Within r2SCAN, intermetallic FeV (Pm-3m, No. 221) (-3% equibiaxial strain in (001), other strain components zero) (remark: doubtful; without LO-TO splitting) is found to have a top zone-centre optical mode of 233 1/cm.
Within r2SCAN, L21 AlRh2Mn is found to have a mean density of states in a window of roughly ±0.2 eV centred on EF of 0.585 states/eV per atom, an average electron speed at the Fermi level of 3.170 10⁵ m/s, a spin polarization P close to the Fermi level of 61.86 % and a highest spin moment of any atom of 3.836 μB.
intermetallic TiCo2Al2 (I4/mmm, No. 139) (pressurized to 4 GPa) was studied in EAM (force field), where its mean atomic volume equals 14.0 A^3/atom.
LuCsSTe (R3m, No. 160) was studied in PBEsol, where its mean atomic volume equals 31.2 A^3/atom.